Computed values

Compound & Case & Method & Remark & Minimum segregation energy over all sites, relative to a substitutional site in bulk MoSi$_{2}$ (negative if bound) [eV] \\
\hline
P substituting for Si at the coincidence interface of tetragonal MoSi$_{2}$(110) with N-terminated TiN(111) & area per solute 0.71 nm², supercell with 4:9 surface cells, rotation angle 0.1°, in-plane strains in TiN of 0.9% and 0.6% & r2SCAN meta-GGA & not checked against measurements; an idealized interface, with no sites tried inside the TiN & -0.57 \\
Al-for-Mo substitution at the (211) twin boundary in C11b MoSi$_{2}$ & one solute per 0.85 nm² of boundary area & GGA-PBEsol & not checked against measurements & -1.30 \\